Formula & Space group & System & Functional & Result & observed \\
\hline
InSiTe$_{3}$ & P$\bar{3}$1m & substitutional calcium on the indium site, substitution level 1/6 & DFT-HSE06 & calculated largest gap near E$_{F}$ 1.083 eV; calculated gap between the highest occupied and lowest unoccupied levels 0.000 eV & - \\
KMnCl$_{3}$ (potassium manganese chloride) & P$\bar{1}$ & neutral vacancy on the manganese sublattice, periodic cell with 30 atoms & HISS & calculated largest gap near E$_{F}$ 2.375 eV; calculated gap between the highest occupied and lowest unoccupied levels 1.901 eV; net μ$_{spin}$ per cell 3 μ_B; maximum site-projected spin moment 4.514 μ_B & - \\
chalcopyrite copper gallium sulfide & - & substitutional tellurium on the sulfur site, substitution level 1/16 & DFT-HSE06 & calculated largest gap near E$_{F}$ 2.013 eV; calculated gap between the highest occupied and lowest unoccupied levels 2.013 eV & undoped CuGaS2 (I-42d): band gap 2.4 eV \\
NaCdVO4 & Cmcm & - & DFT-HSE06 & calculated largest gap near E$_{F}$ 4.783 eV; calculated gap between the highest occupied and lowest unoccupied levels 4.783 eV & - \\